DFT results

At the r²SCAN level, Cs2RbAuC4N4 (Cc, no. 9) shows an average distance between Cs and its 10 nearest neighbours of 3.409 Å and an average distance between Rb and its 10 nearest neighbours of 3.260 Å.